Computed values

[DFT (PBEsol)] NiPt2Co3Fe2 in I-4m2, #119: heat of formation = -0.09 eV atom⁻¹
[r2SCAN meta-GGA] Ba4SnGeBi4 in Cm: heat of formation = -0.82 eV atom⁻¹
[DFT (PBEsol)] CuIrMg2O6 in R3, #146: heat of formation = -1.48 eV atom⁻¹
[HSE06 hybrid DFT] In2Ni5 in Cccm, #66 (remark: doubtful: it includes the strain energy of another functional's geometry): heat of formation = -0.04 eV atom⁻¹
[SevenNet-0 (machine-learned potential)] BaLiSeF in P4/nmm: heat of formation = -2.45 eV atom⁻¹
[BEEF-vdW] La3Rh4Sn4 in Immm: heat of formation = -0.73 eV atom⁻¹
[r2SCAN meta-GGA] Cd3Hg4SSe6 in Cm: heat of formation = -0.45 eV atom⁻¹
[vdW-DF2] As2SbTe3 in P-3m1, #164 (remark: doubtful: it includes the strain energy of another functional's geometry): heat of formation = 0.16 eV atom⁻¹
[SevenNet-l3i5 (machine-learned potential)] PdNiSn4 in P4/mmm: heat of formation = -0.28 eV atom⁻¹
[MACE-MPA-0 (machine-learned potential)] Al3PtTi2 in R-3m, #166: heat of formation = -0.70 eV atom⁻¹
[SCAN] NiNbTa2Zr2 in C2/m, #12 (remark: doubtful: it includes the strain energy of another functional's geometry): heat of formation = -0.12 eV atom⁻¹
[DFT (PBEsol)] AgScTeSe in P2/m, #10: heat of formation = -0.91 eV atom⁻¹
[MACE-MPA-0 (machine-learned potential)] Al3Mn3SiGe2 in Amm2, #38: heat of formation = -0.22 eV atom⁻¹
[r2SCAN+rVV10] Sc2SnTe4 in I-4m2, #119 (remark: doubtful: it includes the strain energy of another functional's geometry): heat of formation = -0.99 eV atom⁻¹
[DFT (PBEsol)] mercuric sulfide in R3m, #160: heat of formation = -0.17 eV atom⁻¹; vs observed: HgS (P3121): formation enthalpy = -58.2 kJ/mol (298 K, red form)
[DFT (PBEsol)] Ga5N3PAs in Imm2, #44: heat of formation = -0.29 eV atom⁻¹
[vdW-DF2] CdSrO2 in P4/mmm, #123: heat of formation = -2.19 eV atom⁻¹
[r2SCAN meta-GGA] Ga3B2P2Sb3 in I-4m2, #119: heat of formation = 0.08 eV atom⁻¹
[r2SCAN+D3(BJ)] InSbS3 in Cmc21, #36: heat of formation = -0.55 eV atom⁻¹
[DFT (PBEsol)] CdIr2Ga2 in P4/mbm: heat of formation = -0.28 eV atom⁻¹
[HSE06 hybrid DFT] Nb2HfSi2C5 in P3m1, #156 (remark: doubtful: it includes the strain energy of another functional's geometry): heat of formation = -0.01 eV atom⁻¹
[optB88-vdW] Sn2AgLaMg in I-4m2, #119: heat of formation = -0.43 eV atom⁻¹
[PET-OMAD-S (machine-learned potential)] Y4Sb3Te in Pmm2, #25: heat of formation = -1.22 eV atom⁻¹
[AM05] InRuTaSc in P4mm, #99: heat of formation = -0.30 eV atom⁻¹
[RPA@r2SCAN] hafnium mononitride in P63/mmc, #194, initial structure: NiAs type: heat of formation = -1.39 eV atom⁻¹; vs observed: HfN (cubic, Fm-3m): formation enthalpy = -373.6 kJ/mol (298 K)
[HSE06 hybrid DFT] Hg3PbS4 in P-43m, #215: heat of formation = -0.25 eV atom⁻¹
[r2SCAN meta-GGA] Cu4SnSiS6 in Cm: heat of formation = -0.50 eV atom⁻¹
[r2SCAN meta-GGA] Ti3MoSi4 in Pm: heat of formation = -0.66 eV atom⁻¹
[MS-PBEl] SnZn2GeAs4 in Ama2, #40 (remark: doubtful: it includes the strain energy of another functional's geometry): heat of formation = -0.12 eV atom⁻¹
[r2SCAN meta-GGA] ZnCdO2 in Pmmn, #59 (remark: doubtful: it includes the strain energy of another functional's geometry): heat of formation = -1.37 eV atom⁻¹
[r2SCAN+rVV10] GaNi5P in P4/mmm, #123: heat of formation = -0.46 eV atom⁻¹
[DFT-LDA] C10H8ClP3 in P-1, #2 (remark: doubtful: it includes the strain energy of another functional's geometry): heat of formation = 0.10 eV atom⁻¹